PBEsol with a finer k-mesh on r2SCAN+rVV10 geometries run on parallel-plate capacitor of wurtzite-type Al0.67Sc0.33N(0001) with both Pt(111) plates grounded, 8 cation planes thick, ordered alloy with zigzag chains of the rarer cation, fcc Pt strained to fit the film, abrupt single-domain model, with 1/3 N removed and 1/3 O added for each outermost cation at its top interface, polarized away from the top interface (remark: not checked against measurements; includes any change in the interface's reconstruction) finished: energy change from the stoichiometric interface (relative to N2 and O2 at 0 K, uncorrected) = -3.46 eV per N replaced